monoclinic Ag5CuSn2 (Pm), [010] axis strained by +2%, remaining dimensions unchanged by r²SCAN => DOS within ~0.4 eV of EF 0.264 states/eV per atom, E_strain 3.135 meV/atom, uniaxial tensile stress (negative in compression) 2.519 GPa
cubic palladium diselenide, +0.75% biaxial strain parallel to (110) by r²SCAN => DOS within ~0.4 eV of EF 0.567 states/eV per atom, E_strain 0.690 meV/atom, mean biaxial stress (tension positive) 0.739 GPa
hexagonal NbW3Te8 (P-6m2) by PBEsol (remark: doubtful) => DOS within ~0.4 eV of EF 0.279 states/eV per atom
AuSbBiBr (P3m1), at 2 GPa by PBE+D3(BJ) => DOS within ~0.4 eV of EF 0.492 states/eV per atom
rhombohedral HfTa2WC4 (R3m) by AM05 => DOS within ~0.4 eV of EF 0.309 states/eV per atom
orthorhombic Ti2NbN3 (Immm) by r²SCAN => DOS within ~0.4 eV of EF 0.416 states/eV per atom, energy relative to the ordered Pmmm structure -9.524 meV/atom
orthorhombic InAg3O2 (Cmme), at p = 4 GPa by PBEsol => DOS within ~0.4 eV of EF 0.198 states/eV per atom
B2 PtHf (Pm-3m) by r²SCAN => DOS within ~0.4 eV of EF 0.773 states/eV per atom
trigonal Bi3Sb3Se4S2 (P3m1), at p = 4.5 GPa by r2SCAN+D3(BJ) => DOS within ~0.4 eV of EF 0.133 states/eV per atom
rhombohedral RuCo4Si10 (R-3m) by LDA => DOS within ~0.4 eV of EF 0.376 states/eV per atom
trigonal TaWMo2S8 (P3m1), same cell size and shape as TaWMo2Se8 by rev-vdW-DF2 (remark: doubtful) => DOS within ~0.4 eV of EF 0.190 states/eV per atom
Ti4Ta3VC8 (C2/m), +1.2% uniaxial strain along [001] by r²SCAN (remark: doubtful: the average over energy may be far from the value at the Fermi level itself, and can even change the other way) => DOS within ~0.4 eV of EF 0.333 states/eV per atom